Calculated properties

Crystal, Space group, Case, Theory, Remark, Result
clean β-Ga2O3(010) slab, -, "O atom (in C4H10AlO; bonded to C and Al, and to Ga of the surface) of reacted AlMe2(OiPr) (split into C4H10AlO (on Ga and O) and CH3 (on Ga)), coverage 0.73 per nm²", HSE06 ΔSCF on r2SCAN+rVV10 geometries, "not checked against measurements; the surface is metastable, as it has a lower form; other products may be lower", BE(O 1s) − BE(O 1s of O bonded to C and Al in AlMe2(OiPr) gas) 0.56 eV
In-Zn-O in the amorphous phase (In:Zn at. ratio 5:1), -, "O atom (of a hydroxyl; neighbours Zn at 2.01 Å (which has 4 O), In at 2.08 Å (5 O), Zn at 2.30 Å (5 O); H at 1.000 Å; 1.0 Å from the defect) at interstitial H (charge -1; as a hydroxyl; nearest metals Zn at 2.5 Å, Zn at 2.6 Å, In at 2.7 Å, In at 2.7 Å and In at 2.8 Å)", LAK ΔSCF on r2SCAN geometries, "a learned potential made the glass; it may ionize in a larger cell; metals trap two of the electrons, and in HSE06 such forms are almost never as stable as charge +1; without the cell's charged background, about 0.2 eV higher per unit of positive charge", core-electron binding energy shift ΔCEBE of O 1s from the O mean in the defect-free film 0.49 eV
In-Ga-O in the amorphous phase (In:Ga at. ratio 1:2), -, "O atom (neighbours Ga at 1.85 Å (which has 4 O), In at 2.08 Å (5 O), In at 2.19 Å (6 O); 2.56 Å from the defect) at interstitial H (charge -1; as H on metal; nearest metals Ga at 1.5 Å, Ga at 2.8 Å, Ga at 3.0 Å, Ga at 3.3 Å and In at 3.4 Å)", LAK ΔSCF on r2SCAN geometries, "not checked against measurements; a learned potential made the glass; usually not the lowest form at this charge; without the cell's charged background, about 0.2 eV higher per unit of positive charge", core-electron binding energy shift ΔCEBE of O 1s from the O mean in the defect-free film -0.56 eV
a-HfO2/a-SiO2 stack, -, O atom (bonded to 3 Hf at 2.01 to 2.07 Å; 2.1 Å from the defect's centre; 3.0 Å into the amorphous HfO2 from the interface) at interstitial H (charge -1; 2.9 Å into the amorphous HfO2 from the interface) in a stack, HSE06 ΔSCF, atoms' shifts narrowly missed their lab check; one small model of the interface; includes a wider rearrangement of the stack, O 1s chemical shift relative to the same atom in the absence of the defect -0.44 eV
bare (110)-oriented surface of rutile-structured SnO2, -, "O atom (in C5H7O2; bonded to C, and to Sn of the surface; one of 2 alike) of reacted acetylacetone (enol) (split into C5H7O2 (on Sn) and H (on O)), coverage 0.78 per nm²", PBEsol ΔSCF on r2SCAN+rVV10 geometries, not checked against measurements; other products may be lower, O 1s binding energy shift relative to O bonded to C in gas-phase acetylacetone 0.28 eV
amorphous In-Ga-Zn-O (In:Ga:Zn = 2:1:3), -, "random atom, defect-free", HSE06 ΔSCF on r2SCAN geometries, not checked against measurements; a learned potential made the glass, "average O 1s chemical shift from the mean oxygen binding energy in the defect-free film (56 sites) 0.02 eV; shift in O 1s core-electron binding energy (ΔCEBE) from the O average of the film without defects, minimum of 56 sites -1.18 eV; shift in O 1s core-electron binding energy (ΔCEBE) from the O average of the film without defects, maximum of 56 sites 0.86 eV; 1σ spread of the O 1s core-level binding-energy shift over 56 sites 0.42 eV; site-averaged oxygen 1s core-electron binding energy shift (ΔCEBE) for the 3 sites bonded to 1 gallium and 2 zinc atoms, relative to the oxygen mean in the defect-free film -0.08 eV; site-averaged oxygen 1s core-electron binding energy shift (ΔCEBE) for the 3 sites bonded to 1 gallium and 3 zinc atoms, relative to the oxygen mean in the defect-free film 0.39 eV"
SiO2 on the polar faces of 4H-SiC, -, O atom (bonded to 1 H at 1.02 Å and 2 Si at 1.76 to 1.81 Å; bonded to the added H; 2.7 Å into the amorphous SiO2 from the interface at the Si face (0001) of 4H-SiC) at an O vacancy with added 2 H (charge +2; 1.2 Å into the amorphous SiO2 from the interface at the Si face (0001) of 4H-SiC) in a stack, r2SCAN ΔSCF on HSE06 geometries, atoms' shifts narrowly missed their lab check; one small model of the interface; the passivant doesn't stay bonded at the defect, O 1s chemical shift relative to the same atom in the absence of the defect 2.83 eV
Si4O5N2 on Si(001), -, O atom (bonded to 2 Si at 1.61 to 1.62 Å with an angle of 163°; 2.7 Å from the defect's centre; 0.6 Å into the amorphous Si4O5N2 from the interface) at a regular Si-Si bond with added O (charge 0; 0.9 Å into the Si from the interface) in a stack, HSE06 ΔSCF, atoms' shifts narrowly missed their lab check; one small model of the interface, O 1s chemical shift relative to the same atom in the absence of the defect 0.04 eV
hexagonal La2O3, P-3m1, "defect pair of Ge substituting for La and a vacancy on the O sublattice, charge -1, on the O site with 4 La at 2.37 to 2.45 Å, atom: O with 3 La at 2.29 to 2.33 Å, 3.3 Å from the defect", r2SCAN ΔSCF, such values missed their lab check, ΔEB(O 1s) relative to the same site in the perfect lattice -0.58 eV; O 1s BE shift referenced to the mean over O sites in the pristine host -0.45 eV; O 1s initial-state CLS vs. the equivalent site in defect-free bulk -0.47 eV; screening contribution to the O 1s binding-energy shift with respect to the corresponding site in the pristine crystal -0.11 eV
monoclinic HfO2, -, "defect pair of Zr substituting for Hf and interstitial N, charge +3, atom: O with 1 N at 1.44 Å and 3 Hf at 2.24 to 2.60 Å, 1.4 Å from the defect", r2SCAN ΔSCF, such values missed their lab check, ΔEB(O 1s) relative to the same site in the perfect lattice 2.45 eV; O 1s BE shift referenced to the mean over O sites in the pristine host 2.69 eV; O 1s initial-state CLS vs. the equivalent site in defect-free bulk 2.40 eV; screening contribution to the O 1s binding-energy shift with respect to the corresponding site in the pristine crystal 0.05 eV
amorphous SiO2 on amorphous InGaZnO4, -, O atom (bonded to 2 Si at 1.63 Å with an angle of 131°; 4.9 Å from the defect's centre; 5.5 Å into the amorphous SiO2 from the other interface) at an O vacancy (charge 0; 3.0 Å into the amorphous SiO2 from the interface) in a stack, PBEsol ΔSCF on HSE06 geometries, atoms' shifts narrowly missed their lab check; one small model of the interface; includes this model's interface dipole, O 1s core-level shift with respect to the mean binding energy in the interior of a-InGaZnO4 without the defect 1.43 eV; O 1s initial-state shift with respect to the average binding energy in the interior of the amorphous InGaZnO4 without the defect -0.35 eV; final-state contribution to the O 1s core-level shift relative to the mean line inside defect-free amorphous InGaZnO4 1.78 eV
Si(001)/SiO2/HfO2 stack, -, O atom (bonded to 3 Hf at 2.03 to 2.17 Å; 5.2 Å from the defect's centre; 1.1 Å into the amorphous HfO2 from the SiO2/HfO2 interface nearest the channel's upper face) at an O vacancy (charge 0; 0.1 Å into the amorphous SiO2 from the SiO2/HfO2 interface nearest the channel's upper face) in a stack, HSE06 ΔSCF, atoms' shifts narrowly missed their lab check; one small model of the interface, O 1s chemical shift relative to the same atom in the absence of the defect 0.03 eV
Al2O3-covered GaN(0001), -, O atom (bonded to 3 Al at 1.74 to 1.83 Å; 3.4 Å from the defect's centre; 1.4 Å into the amorphous Al2O3 from the interface at the N face (000-1) of GaN) at an N dangling bond (backed by three Ga) with O in place of the N (charge 0; 1.2 Å into the GaN from the interface at the N face (000-1) of GaN) in a stack, HSE06 ΔSCF, atoms' shifts narrowly missed their lab check; one small model of the interface; the glass has partly ordered, O 1s core-level shift with respect to the mean binding energy in the interior of a-Al2O3 without the defect -0.07 eV
In-Ga-O in the amorphous phase (In:Ga at. ratio 3:1), -, "O atom (neighbours Ga at 1.87 Å (which has 4 O), Ga at 2.12 Å (5 O), In at 2.16 Å (4 O), In at 2.38 Å (5 O); 2.46 Å from the defect) at interstitial H (charge -1; as H on metal; nearest metals In at 1.9 Å, In at 2.0 Å, Ga at 2.7 Å, In at 3.2 Å and In at 3.2 Å)", HSE06 ΔSCF on r2SCAN geometries, "not checked against measurements; a learned potential made the glass; usually not the lowest form at this charge; includes a lasting rearrangement of the glass; without the cell's charged background, about 0.2 eV higher per unit of positive charge", core-electron binding energy shift ΔCEBE of O 1s from the O mean in the defect-free film 0.21 eV
Hf0.5Zr0.5O2/SiO2 on Si(001), -, O atom (bonded to 3 Si at 1.75 to 1.86 Å; 4.3 Å from the defect's centre; 0.1 Å into the amorphous SiO2 from the Si/SiO2 interface at the channel's lower face) at an O vacancy (charge +2; 1.7 Å into the amorphous SiO2 from the SiO2/Hf0.5Zr0.5O2 interface nearest the channel's lower face) in a stack, HSE06 ΔSCF, atoms' shifts narrowly missed their lab check; one small model of the interface, "O 1s XPS peak shift on the binding-energy scale, measured from the mean position inside the defect-free amorphous SiO2 covering the top of the channel 1.25 eV"
amorphous In-Ga-Zn-O (In:Ga:Zn = 3:2:1), -, "O atom (of a hydroxyl; neighbours Zn at 2.20 Å (which has 4 O), In at 2.24 Å (6 O), In at 2.26 Å (5 O); H at 0.968 Å; 0.97 Å from the defect) at interstitial H (charge -1; as a hydroxyl; nearest metals In at 2.6 Å, Zn at 2.6 Å, In at 2.7 Å, Ga at 2.8 Å and Ga at 3.0 Å)", LAK ΔSCF on r2SCAN geometries, "a learned potential made the glass; it may ionize in a larger cell; metals trap two of the electrons, and in HSE06 such forms are almost never as stable as charge +1; without the cell's charged background, about 0.2 eV higher per unit of positive charge", core-electron binding energy shift ΔCEBE of O 1s from the O mean in the defect-free film 1.54 eV
HfO2-on-silicon system with (001) substrate orientation, -, O atom (bonded to 2 Si at 1.64 to 1.74 Å with an angle of 148°; 1.7 Å from the defect's centre; 0.2 Å into the amorphous HfO2 from the interface) at a Si dangling bond (backed by two Si and one O) (charge -1; 0.1 Å into the Si from the interface) in a stack, HSE06 ΔSCF, atoms' shifts narrowly missed their lab check; one small model of the interface, O 1s chemical shift relative to the same atom in the absence of the defect -0.91 eV
clean α-Al2O3(1-102), -, "O atom (bonded to H and C, and to Al of the surface; donating 2 H bonds to O) of intact adsorbed acetylacetone (enol), coverage 0.82 per nm²", PBEsol ΔSCF on r2SCAN+rVV10 geometries, "not checked against measurements; at best metastable, as a reacted form is lower", O 1s XPS chemical shift vs. O bonded to H and C in gaseous acetylacetone 1.15 eV
amorphous Ga-Zn oxide (Ga:Zn = 1:5), -, "O atom (neighbours Zn at 1.94 Å (which has 4 O), Zn at 2.02 Å (4 O), Zn at 2.07 Å (4 O), Zn at 2.10 Å (4 O), Zn at 2.28 Å (5 O); 2.67 Å from the defect) at interstitial H (charge -1; as H on metal; nearest metals Zn at 1.7 Å, Zn at 1.8 Å, Zn at 2.8 Å, Zn at 3.3 Å and Zn at 3.4 Å)", HSE06 ΔSCF on r2SCAN geometries, "not checked against measurements; a learned potential made the glass; usually not the lowest form at this charge; without the cell's charged background, about 0.2 eV higher per unit of positive charge", core-electron binding energy shift ΔCEBE of O 1s from the O mean in the defect-free film -0.75 eV
amorphous InGaZnO4 (cooled at 3 K/ps), -, "O atom (of a hydroxyl; neighbours Zn at 2.10 Å (which has 4 O), In at 2.17 Å (5 O), In at 2.65 Å (6 O); H at 0.974 Å; 0.97 Å from the defect) at interstitial H (charge +1; as a hydroxyl; nearest metals Ga at 2.4 Å, Zn at 2.5 Å, In at 2.6 Å, In at 3.1 Å and Zn at 3.1 Å)", r2SCAN ΔSCF, "a learned potential made the glass; without the cell's charged background, about 0.2 eV higher per unit of positive charge", core-electron binding energy shift ΔCEBE of O 1s from the O mean in the defect-free film 1.53 eV
amorphous In2O3, -, O atom (of those within 4 Å) whose 1s level changes most at an O vacancy holding one H (charge +1), r2SCAN ΔSCF, "not checked against measurements; a learned potential made the glass; without the cell's charged background, about 0.2 eV higher per unit of positive charge; some sites include a lasting rearrangement of the glass", "average O 1s chemical shift from the mean oxygen binding energy in the defect-free film (21 sites) 0.06 eV; shift in O 1s core-electron binding energy (ΔCEBE) from the O average of the film without defects, minimum of 21 sites -0.40 eV; shift in O 1s core-electron binding energy (ΔCEBE) from the O average of the film without defects, maximum of 21 sites 0.72 eV; ΔEB(O 1s) relative to the O average in the defect-free film (mean of the 10 sites coordinated to 3 In) -0.08 eV; ΔEB(O 1s) relative to the O average in the defect-free film (mean of the 11 sites coordinated to 4 In) 0.20 eV"
monoclinic ZrO2, P21/c, "C on O's site next to Nb on Zr's site, charge -1, on the O site with 4 Zr at 2.15 to 2.27 Å, atom: O with 2 Zr at 2.02 to 2.04 Å and 1 Nb at 2.28 Å, 2.3 Å from the defect", r2SCAN ΔSCF, such values missed their lab check, ΔEB(O 1s) relative to the same site in the perfect lattice -0.36 eV; O 1s BE shift referenced to the mean over O sites in the pristine host -0.58 eV; O 1s initial-state CLS vs. the equivalent site in defect-free bulk -0.25 eV; screening contribution to the O 1s binding-energy shift with respect to the corresponding site in the pristine crystal -0.11 eV
alpha-quartz GeO2, P3121, "F on O's site next to Y on Ge's site, charge 0, atom: O with 1 Ge at 1.71 Å and 1 Y at 2.08 Å, 2.1 Å from the defect", HSE06 ΔSCF on r2SCAN geometries, such values missed their lab check, ΔBE(O 1s) vs. defect-free bulk -1.63 eV
amorphous SiO2 bearing 4.1 OH groups per square nanometer, -, "O atom (in a molecule with no bond to the surface; bonded to C; accepting 2 H bonds from O) of intact adsorbed HCHO, coverage 0.69 per nm²", HSE06 ΔSCF on r2SCAN+rVV10 geometries, "not checked against measurements; one small patch, and a learned potential made the glass; the surface is metastable, as it has a lower form; at best metastable, as a reacted form is lower; less sure, as electrons probably drifted into a level that the hole pulls down", O 1s binding energy shift relative to O bonded to C in gas-phase HCHO 0.26 eV
amorphous In-Ga-Zn-O (In:Ga:Zn = 1:1:2), -, "O atom (of a hydroxyl; neighbours Ga at 1.90 Å (which has 4 O), In at 2.22 Å (6 O), In at 2.47 Å (6 O); H at 1.038 Å; 1.04 Å from the defect) at interstitial H (charge -1; as a hydroxyl; nearest metals Ga at 2.3 Å, Ga at 2.4 Å, In at 2.8 Å, In at 2.8 Å and Zn at 2.9 Å)", LAK ΔSCF on r2SCAN geometries, "a learned potential made the glass; it may ionize in a larger cell; metals trap two of the electrons, and in HSE06 such forms are almost never as stable as charge +1; includes a lasting rearrangement of the glass; without the cell's charged background, about 0.2 eV higher per unit of positive charge", core-electron binding energy shift ΔCEBE of O 1s from the O mean in the defect-free film 1.41 eV
amorphous In-Ga-Zn-O (In:Ga:Zn = 1:2:1), -, "O atom (neighbours Ga at 1.84 Å (which has 4 O), Zn at 2.00 Å (4 O), In at 2.07 Å (6 O)), defect-free, quenched sample 6", LAK ΔSCF on r2SCAN geometries, not checked against measurements; a learned potential made the glass, core-electron binding energy shift ΔCEBE of O 1s from the O mean in the defect-free film -0.23 eV
HfO2/SiO2 gate stack on Si0.75Ge0.25(001) biaxially strained to Si, -, "O atom (bonded to 1 Si at 1.62 Å and 1 Al at 1.70 Å with an angle of 139°; bonded to the added Al; at the Si0.75Ge0.25/SiO2 interface at the channel's upper face) at a Si dangling bond (backed by one Ge, one O and one Si) with Al in place of the Si (charge 0; 0.7 Å into the Si0.75Ge0.25 from the Si0.75Ge0.25/SiO2 interface at the channel's upper face) in a stack", r2SCAN ΔSCF on HSE06 geometries, atoms' shifts narrowly missed their lab check; one small model of the interface; the alloy is an ordered stand-in, O 1s chemical shift relative to the same atom in the absence of the defect -0.65 eV
clean Ru(0001), -, "O atom (bonded to C) of intact adsorbed COS, coverage 0.99 per nm²", r2SCAN ΔSCF on r2SCAN+rVV10 geometries, "not checked against measurements; at best metastable, as a reacted form is lower", "O 1s BE shift (after adding the work function of the surface without adsorbates, reference: O attached to C in COS vapor) -2.56 eV; O 1s BE shift, initial-state part (adsorbate-free surface WF added, reference: O bonded to C in gas-phase COS) 1.08 eV; electronic relaxation part of the work-function-corrected oxygen 1s XPS shift vs. O attached to C in COS vapour (Φ of the adsorbate-free surface added) -3.64 eV"
amorphous In-Ga-Zn-O (In:Ga:Zn = 2:3:1), -, "O atom (neighbours Ga at 1.80 Å (which has 4 O), In at 2.09 Å (5 O), In at 2.15 Å (5 O); 3.24 Å from the defect) at an O vacancy (charge +2; the missing O was bonded to 2 Ga and 1 Zn; nearest metals Ga at 1.7 Å, Ga at 2.3 Å, Zn at 2.5 Å, Ga at 3.4 Å and Zn at 3.7 Å)", HSE06 ΔSCF on r2SCAN geometries, "not checked against measurements; a learned potential made the glass; includes a lasting rearrangement of the glass; without the cell's charged background, about 0.2 eV higher per unit of positive charge", core-electron binding energy shift ΔCEBE of O 1s from the O mean in the defect-free film 0.12 eV
Ga-Zn-O in the amorphous phase (Ga:Zn at. ratio 1:2), -, "O atom (of a hydroxyl; neighbours Ga at 1.88 Å (which has 4 O), Zn at 1.96 Å (4 O); H at 0.993 Å; 0.99 Å from the defect) at interstitial H (charge +1; as a hydroxyl; nearest metals Zn at 2.4 Å, Ga at 2.4 Å, Zn at 2.5 Å, Zn at 2.7 Å and Ga at 2.9 Å)", r2SCAN ΔSCF, "a learned potential made the glass; without the cell's charged background, about 0.2 eV higher per unit of positive charge", core-electron binding energy shift ΔCEBE of O 1s from the O mean in the defect-free film 0.97 eV
Ga-Zn-O in the amorphous phase (Ga:Zn at. ratio 1:1), -, "O atom (neighbours Ga at 1.81 Å (which has 4 O), Zn at 1.92 Å (4 O), Zn at 2.01 Å (4 O); 3.58 Å from the defect) at an O vacancy holding one H (charge -1; as H on metal; the missing O was bonded to 2 Ga and 2 Zn; nearest metals Ga at 1.7 Å, Zn at 2.1 Å, Ga at 2.3 Å, Zn at 2.4 Å and Zn at 2.8 Å)", LAK ΔSCF on r2SCAN geometries, "not checked against measurements; a learned potential made the glass; it may ionize in a larger cell; metals trap two of the electrons; without the cell's charged background, about 0.2 eV higher per unit of positive charge", core-electron binding energy shift ΔCEBE of O 1s from the O mean in the defect-free film -0.65 eV
wurtzite BeO, -, "defect pair of B substituting for Be and a vacancy on the O sublattice, charge +1, atom: O with 1 B at 1.53 Å and 3 Be at 1.71 to 1.74 Å, 1.5 Å from the defect", PBEsol ΔSCF on r2SCAN geometries, such values missed their lab check, ΔBE(O 1s) vs. defect-free bulk 1.23 eV